DFT results

otherwise H-covered AlN(0001)-2×2 with N adatoms, reaction OH* + H* → H2O(g) (recombinative desorption) at an adatom and the nearest rest atom (N-H and Al-OH), 1.00 nm² cell
functional: r²SCAN+rVV10
remark: the saddle may be that of another motion
Bader charge of the reacting Al atom at the transition state: 2.52 e
Bader charge of the reacting N atom at the transition state: -2.33 e
Bader charge of the reacting H atom at the transition state: 0.64 e
Bader charge of the reacting O atom at the transition state: -1.35 e